Calculated properties

Within r²SCAN, Au diffusion by exchange with a vacancy in RuAl in Pm-3m (Ru sublattice, paired with V_Ru, rich limits at the elemental references or the onset of spontaneous vacancy formation, other compounds not considered) (remark: this method missed its lab check; an upper bound; diffusion in real samples may be far faster) is found to have a Q with thermal equilibrium vacancies (Ru-rich limit) of 3.95 eV and a Q with thermal equilibrium vacancies (Al-rich limit) of 2.52 eV.
Li migration by the vacancy mechanism in TiN in Fm-3m (on Ti's site, paired with a vacancy of Ti, rich limits set by the pure elements or spontaneous vacancies, ignoring other compounds) was studied in r²SCAN (remark: this method missed its lab check; diffusion in real samples may be far faster), where its Q with thermal equilibrium vacancies (Ti-rich limit) equals 5.59 eV and its Q with thermal equilibrium vacancies (N-rich limit) equals 3.38 eV.
Within RPBE on r2SCAN geometries, Ag diffusion by exchange with a vacancy in NiSi in Pnma (Si sublattice, paired with V_Si, lattice parameters b < a < c, rich limits at the elemental references or the onset of spontaneous vacancy formation, other compounds not considered) (remark: the same calculation in r2SCAN missed its lab check; an upper bound; diffusion in real samples may be far faster) is found to have a Q with thermal equilibrium vacancies (Ni-rich limit) of 1.90 eV and a Q with thermal equilibrium vacancies (Si-rich limit) of 2.83 eV.
Ga migration by the vacancy mechanism in NiAl in Pm-3m (on Al's site, paired with a vacancy of Al, rich limits set by the pure elements or spontaneous vacancies, ignoring other compounds) was studied in RPBE on r2SCAN geometries (remark: the same calculation in r2SCAN missed its lab check; an upper bound; diffusion in real samples may be far faster), where its Q with thermal equilibrium vacancies (Ni-rich limit) equals 2.45 eV and its Q with thermal equilibrium vacancies (Al-rich limit) equals 3.49 eV.
Si diffusion by exchange with a vacancy in HfN in Fm-3m (Hf sublattice, paired with V_Hf, rich limits at the elemental references or the onset of spontaneous vacancy formation, other compounds not considered) was studied in PBEsol on r2SCAN geometries (remark: the same calculation in r2SCAN missed its lab check; diffusion in real samples may be far faster), where its Q with thermal equilibrium vacancies (Hf-rich limit) equals 6.03 eV and its Q with thermal equilibrium vacancies (N-rich limit) equals 4.14 eV.
Within r²SCAN, Nb migration by the vacancy mechanism in NbN in P-6m2 (self-diffusion, rich limits set by the pure elements or spontaneous vacancies, ignoring other compounds) (remark: this method missed its lab check; diffusion in real samples may be far faster) is found to have a Q with thermal equilibrium vacancies (Nb-rich limit) of 6.83 eV and a Q with thermal equilibrium vacancies (N-rich limit) of 4.17 eV.
Within r²SCAN, V_Hf migration in Hf in P6_3/mmc (host-atom diffusion) is found to have a diffusion activation energy at the equilibrium vacancy concentration of 3.60 eV.
Ge diffusion by exchange with a vacancy in TiSi2 in Fddd (Si-site species + V_Si pair, cell setting a < b < c, chemical-potential range cut off by elemental precipitation or spontaneous vacancies, stability against other compounds not imposed) was studied in r²SCAN (remark: this method missed its lab check; diffusion in real samples may be far faster), where its Q with thermal equilibrium vacancies (Ti-rich limit) equals 2.08 eV and its Q with thermal equilibrium vacancies (Si-rich limit) equals 2.87 eV.
Within RPBE on r2SCAN geometries, Co diffusion by exchange with a vacancy in ZrB2 in P6/mmm (Zr sublattice, paired with V_Zr, rich limits at the elemental references or the onset of spontaneous vacancy formation, other compounds not considered) (remark: the same calculation in r2SCAN missed its lab check; may not be converged with the cell's size; an upper bound; a lower path may be missing; diffusion in real samples may be far faster) is found to have a Q with thermal equilibrium vacancies (Zr-rich limit) of 9.17 eV and a Q with thermal equilibrium vacancies (B-rich limit) of 6.18 eV.
Within PBEsol on r2SCAN geometries, Pt diffusion by exchange with a vacancy in Ti2N in P4_2/mnm (Ti sublattice, paired with V_Ti, rich limits at the elemental references or the onset of spontaneous vacancy formation, other compounds not considered) (remark: the same calculation in r2SCAN missed its lab check; diffusion in real samples may be far faster) is found to have a Q with thermal equilibrium vacancies (Ti-rich limit) of 5.70 eV and a Q with thermal equilibrium vacancies (N-rich limit) of 3.49 eV.
Within RPBE on r2SCAN geometries, Ag diffusion by exchange with a vacancy in MoN in Pnma (replacing molybdenum, paired with a molybdenum vacancy, axes b < c < a, rich limits from the pure elements or spontaneous vacancy formation, competing compounds not considered) (remark: the same calculation in r2SCAN missed its lab check; the perfect host can distort, which makes this less sure; a structure wasn't relaxed in its final electronic state; diffusion in real samples may be far faster) is found to have a Q with thermal equilibrium vacancies (Mo-rich limit) of 2.83 eV and a Q with thermal equilibrium vacancies (N-rich limit) of 2.39 eV.
Ag diffusion by exchange with a vacancy in CoSi2 in Fm-3m (Si sublattice, paired with V_Si, rich limits at the elemental references or the onset of spontaneous vacancy formation, other compounds not considered) was studied in optB86b-vdW on r2SCAN geometries (remark: the same calculation in r2SCAN missed its lab check; a structure wasn't relaxed in its final electronic state; an upper bound; diffusion in real samples may be far faster), where its Q with thermal equilibrium vacancies (Co-rich limit) equals 2.23 eV and its Q with thermal equilibrium vacancies (Si-rich limit) equals 2.90 eV.
Within RPBE on r2SCAN geometries, Mo diffusion by exchange with a vacancy in Ti5Si3 in P6_3/mcm (Ti sublattice, paired with V_Ti, rich limits at the elemental references or the onset of spontaneous vacancy formation, other compounds not considered) (remark: the same calculation in r2SCAN missed its lab check; a lower path may be missing; diffusion in real samples may be far faster) is found to have a Q with thermal equilibrium vacancies (Ti-rich limit) of 5.53 eV and a Q with thermal equilibrium vacancies (Si-rich limit) of 4.33 eV.
Within optB86b-vdW on r2SCAN geometries, Co diffusion by exchange with a vacancy in Mo2C in Pbcn (substituting for Mo, with an Mo vacancy partner, cell setting a < c < b, rich conditions bounded by the elemental phases or by spontaneous vacancy formation, other compounds neglected) (remark: the same calculation in r2SCAN missed its lab check; a lower path may be missing; diffusion in real samples may be far faster) is found to have a Q with thermal equilibrium vacancies (Mo-rich limit) of 4.91 eV and a Q with thermal equilibrium vacancies (C-rich limit) of 4.63 eV.
Within optB86b-vdW on r2SCAN geometries, W diffusion by exchange with a vacancy in Os in P6_3/mmc (on the Os sublattice, in a pair with one Os vacancy) (remark: the same calculation in r2SCAN missed its lab check on differences between solutes) is found to have a diffusion activation energy at the equilibrium vacancy concentration of 6.41 eV and an activation energy for diffusion with a frozen-in vacancy concentration of 3.11 eV.